First-principles data

We ran HSE06 on a (100)-oriented Cu₂GeSe₃ surface in Cmc2₁, #36 (film 5.8 angstroms in thickness) and found that its mean nearest-neighbour distance is 2.352 angstrom, its separation of the film's two opposite outermost atomic planes is 4.082 angstrom and its shortest interatomic contact is 2.328 angstrom.

We ran r2SCAN on a (010)-oriented Sr₂Ir₂Si surface in C2/c, #15 (film 9.2 angstroms in thickness) and found that its mean nearest-neighbour distance is 2.617 angstrom, its separation of the film's two opposite outermost atomic planes is 8.709 angstrom and its shortest interatomic contact is 2.293 angstrom.

We ran r2SCAN on a (010)-oriented TiTaW₂ surface in Imm2, #44 (film 4.5 angstroms in thickness) and found that its mean nearest-neighbour distance is 2.617 angstrom, its separation of the film's two opposite outermost atomic planes is 2.367 angstrom and its shortest interatomic contact is 2.617 angstrom.

When a (100)-oriented Co₃PtPd₂ surface in C2/m, #12 (film 16.4 angstroms in thickness) is calculated with r2SCAN, the mean nearest-neighbour distance is 2.527 angstrom, the separation of the film's two opposite outermost atomic planes is 14.67 angstrom and the shortest interatomic contact is 2.441 angstrom.

We ran HSE06 on the (100) surface of Fr2SnI4 in I4/mmm (12.3 Å film) and found that its mean nearest-neighbour distance is 3.314 angstrom, its separation of the film's two opposite outermost atomic planes is 9.570 angstrom and its shortest interatomic contact is 2.951 angstrom.

When a (11-20)-oriented Ir₃Pt surface in R-3m, #166 (film 8.2 angstroms in thickness) is calculated with r2SCAN, the mean nearest-neighbour distance is 2.613 angstrom, the separation of the film's two opposite outermost atomic planes is 6.814 angstrom and the shortest interatomic contact is 2.571 angstrom.

We ran PBEsol on a slab cut parallel to the (010) plane of LaPTe (thickness ≈ 8 Å, indices referred to the ordered cell, Se substituted for the outermost Te) and found that its mean nearest-neighbour distance is 2.661 angstrom, its height difference Δz between the highest and lowest atoms is 6.525 angstrom and its substituent–host NN distance in the slab is 2.871 angstrom.

We ran PBEsol on a slab cut parallel to the (100) plane of SrPdAuAs₂ (thickness ≈ 9 Å, indices referred to the ordered cell, Cd substituted for the outermost Au) and found that its mean nearest-neighbour distance is 2.658 angstrom, its height difference Δz between the highest and lowest atoms is 7.163 angstrom and its substituent–host NN distance in the slab is 2.649 angstrom.

When a (100)-oriented BaAu₃Ge surface in I4mm, #107 (film 7.1 angstroms in thickness) is calculated with r2SCAN, the mean nearest-neighbour distance is 2.699 angstrom, the separation of the film's two opposite outermost atomic planes is 4.944 angstrom and the shortest interatomic contact is 2.473 angstrom.

When the (100) surface of Ca2Ir2Ga in Immm (4.0 Å film) is calculated with r2SCAN, the mean nearest-neighbour distance is 2.610 angstrom, the separation of the film's two opposite outermost atomic planes is 2.929 angstrom and the shortest interatomic contact is 2.408 angstrom.

When an ultrathin sheet of TiS₂ in C2/m, #12 (3 monolayers) is calculated with r2SCAN+D3(BJ), the mean nearest-neighbour distance is 2.416 angstrom, the height difference Δz between the highest and lowest atoms is 14.43 angstrom and the average layer-to-layer distance is 5.808 angstrom.

We ran r2SCAN on SrIrO₄ in C2/c, #15 (remark: doubtful) and found that its mean nearest-neighbour distance is 1.996 angstrom and its mean nearest-neighbour (NN) distance of iridium for a coordination number of 6 is 1.933 angstrom.

We ran r2SCAN on a (10-10)-oriented Zr₂NiP₂ surface in P6₃/mmc, #194 (film 6.5 angstroms in thickness) and found that its mean nearest-neighbour distance is 2.387 angstrom, its separation of the film's two opposite outermost atomic planes is 5.144 angstrom and its shortest interatomic contact is 2.065 angstrom.

We ran r2SCAN on the (100) surface of Ta6VFe in I4/mmm (4.5 Å film) and found that its mean nearest-neighbour distance is 2.538 angstrom, its separation of the film's two opposite outermost atomic planes is 2.362 angstrom and its shortest interatomic contact is 2.389 angstrom.

When a (100)-oriented Ti₃GaN surface in P4/mbm, #127 (film 8.5 angstroms in thickness) is calculated with r2SCAN, the mean nearest-neighbour distance is 2.131 angstrom, the separation of the film's two opposite outermost atomic planes is 7.638 angstrom and the shortest interatomic contact is 1.863 angstrom.

When a (100)-oriented TaRh surface in Pmma, #51 (film 6.8 angstroms in thickness) is calculated with r2SCAN, the mean nearest-neighbour distance is 2.687 angstrom, the separation of the film's two opposite outermost atomic planes is 4.516 angstrom and the shortest interatomic contact is 2.666 angstrom.